When rhombohedral InGaAl5Sb7 (R3m) is calculated with PET-OMAD-S (machine-learned potential) (remark: without LO-TO splitting), the highest Γ-point phonon frequency is 325 1/cm. We ran r²SCAN on orthorhombic Ba4CuAgSi6 (Fmm2) (remark: without LO-TO splitting) and found that its highest Γ-point phonon frequency is 408 1/cm. We ran EAM (force field) on monoclinic CoPdTi2 (Pm) (remark: doubtful: it relaxed to a cell whose proportions differ from the given one's by over 8%; without LO-TO splitting) and found that its highest Γ-point phonon frequency is 282 1/cm. We ran EAM (force field) on WAg (Pm-3m) (at 12 GPa) (remark: without LO-TO splitting) and found that its highest Γ-point phonon frequency is 208 1/cm. We ran HSE06 on cubic RuPtNiAl (F-43m) (remark: without LO-TO splitting) and found that its highest Γ-point phonon frequency is 260 1/cm. We ran MACE-MPA-0 (machine-learned potential) on monoclinic TiVPd4 (C2/m) (remark: without LO-TO splitting) and found that its highest Γ-point phonon frequency is 201 1/cm. We ran HSE06 on YTiVIr2 (I-4m2) (remark: without LO-TO splitting) and found that its highest Γ-point phonon frequency is 306 1/cm. We ran PET-OMat-S+D3(BJ) (machine-learned potential) on RbAlS2 (C2/c) (remark: without LO-TO splitting) and found that its highest Γ-point phonon frequency is 524 1/cm. We ran PET-OMAD-S (machine-learned potential) on trigonal Ag2ClI (P3m1) (remark: without LO-TO splitting) and found that its highest Γ-point phonon frequency is 187 1/cm. We ran SevenNet-0 (machine-learned potential) on tetragonal NaCuC2 (P4/mmm) (remark: without LO-TO splitting) and found that its highest Γ-point phonon frequency is 1899 1/cm. When rhombohedral Cd4PbS5 (R3m) is calculated with PET-MAD-S 1.6 (machine-learned potential) (remark: without LO-TO splitting), the highest Γ-point phonon frequency is 301 1/cm. We ran SevenNet-0+D3(BJ) (machine-learned potential) on orthorhombic MgCdSn2O4 (Pmm2) (remark: without LO-TO splitting) and found that its highest Γ-point phonon frequency is 598 1/cm. When Sr4Sn3O10 (I4/mmm) is calculated with rigid-ion Morse (force field) (remark: without LO-TO splitting), the highest Γ-point phonon frequency is 732 1/cm. When Nd2ScNO3 (I4mm) is calculated with MACE-MPA-0 (machine-learned potential) (remark: without LO-TO splitting), the highest Γ-point phonon frequency is 675 1/cm. We ran rVV10 on C3H6N8O (P21/c) (remark: without LO-TO splitting) and found that its highest Γ-point phonon frequency is 3274 1/cm. We ran MACE-MPA-0 (machine-learned potential) on In2Ga2SnO8 (C2/m) (remark: doubtful: it relaxed to a cell whose proportions differ from the given one's by over 8%; without LO-TO splitting) and found that its highest Γ-point phonon frequency is 656 1/cm. When tetragonal Zr2PdNiCu2In2 (P-4m2) is calculated with PET-OMat-S (machine-learned potential) (remark: without LO-TO splitting), the highest Γ-point phonon frequency is 205 1/cm. We ran r2SCAN+D3(BJ) on triclinic C3H3N3S3 (P-1) (remark: without LO-TO splitting) and found that its highest Γ-point phonon frequency is 3364 1/cm. When monoclinic AgCd2InSe4 (Cm) is calculated with PET-OMAD-S (machine-learned potential) (remark: without LO-TO splitting), the highest Γ-point phonon frequency is 213 1/cm. We ran SG4 on orthorhombic Sn3SiO8 (C222) (remark: without LO-TO splitting) and found that its highest Γ-point phonon frequency is 829 1/cm. We ran PET-OMat-S (machine-learned potential) on Ta7Ge (Pm-3) (remark: without LO-TO splitting) and found that its highest Γ-point phonon frequency is 225 1/cm. When HfTaMo2Ge2 (P4mm) is calculated with PET-OMAD-S (machine-learned potential) (remark: without LO-TO splitting), the highest Γ-point phonon frequency is 264 1/cm. We ran SevenNet-l3i5 (machine-learned potential) on tetragonal In5GeS4 (I4/m) (remark: without LO-TO splitting) and found that its highest Γ-point phonon frequency is 190 1/cm. We ran PET-OMat-S (machine-learned potential) on tetragonal HfNi2Zn (P4/mmm) (remark: without LO-TO splitting) and found that its highest Γ-point phonon frequency is 209 1/cm.